{"formula": "one additional Cl atom incorporated in an amorphous Ru72B28 matrix", "case": "mean across supercells", "xc": "r2SCAN meta-GGA", "remark": "not checked against measurements; one hop may have a higher saddle; leaves out a cell with no converged saddle; a learned potential made the glass", "zero-point shift in the permeation activation energy relative to Cl2(g) [eV]": 0.03}